Gd3SbO7 (space group Cmcm), N substituting for O (site 1 of 4), 1 in 28 by PBEsol (remark: doubtful) -> calculated width of the largest electronic gap close to EF 1.393 eV, calculated gap between the highest occupied and lowest unoccupied levels 0.172 eV
ThTlTe₂Br(001) surface (space group P2₁/m), d_slab = 9.1 Å by TASK -> electron affinity χ 3.3 eV
BaPt₂Cd₄ (space group P4₂/mnm), mercury substitutional on cadmium, on 1 of 16 sublattice sites by LDA -> N(E) within ~0.4 eV of EF 0.365 states/eV per atom
ZrMo2B4 (space group Immm) by r2SCAN+D3(BJ)-ATM -> formation energy -0.7 eV per atom
Ca₂Pt₄Ga₃Al (space group P-4m2), neutral vacancy on the platinum sublattice (site 2 of 3), calculated in a cell of 30 atoms by HSE06 -> N(E) within ~0.4 eV of EF 0.373 states/eV per atom
Hg₂Mg₂Zn₂SSe₅ (space group Cm) by HSE06 -> formation energy -0.8 eV per atom
RhSn₄(001) surface (space group I4₁/acd), d_slab = 17.4 Å by WC (remark: doubtful: it includes the strain energy of another functional's geometry) -> surface formation energy 0.7 J m⁻²
AuZn₄Ga (space group P4/mmm), germanium substitutional on gallium, on 1 of 4 sublattice sites by r2SCAN-L (remark: doubtful: it includes the strain energy of another functional's geometry) -> substitution energy 0.4 eV
Mg₂Zn₄S₅Te (space group P3), neutral vacancy on the zinc sublattice (next to 3 S and 1 Te), pure-element reservoirs, 36-atom supercell by SevenNet-0 (machine-learned potential) -> formation energy 2.2 eV
ordered Mg₀.₅Zn₀.₅S(010) surface (space group Pmc2₁), d_slab = 6.8 Å by HSE06 -> surface formation energy 0.5 J m⁻²
chlorothiodithiazyl chloride, 2D sheet by r2SCAN+D4 (remark: doubtful) -> E_vac − E_VBM 6.3 eV
V₂MoTe₆ (space group C2/m) by LDA -> N(E) within ~0.2 eV of EF 0.441 states/eV per atom
VRhAs(100) surface (space group Pnma), d_slab = 6.0 Å by PBEsol+DMFT -> largest persistent d-electron local moment in the paramagnet 0.322 μB, largest instantaneous d-electron local moment 1.851 μB, mass enhancement m*/m 1.255
SrCa₂Pd₂ (space group P4/mbm), platinum substitutional on palladium, on 1 of 12 sublattice sites by HSE06 -> substitution energy -0.5 eV
ordered TiBr₀.₅I₂.₅ (space group Amm2) by rVV10 -> N(E) within ~0.4 eV of EF 0.801 states/eV per atom, maximum site-projected spin moment 0.010 μB
PtNi3Al4 (space group I4/mmm), neutral Pt vacancy, 32-atom cell by r²SCAN -> N(E) within ~0.4 eV of EF 0.422 states/eV per atom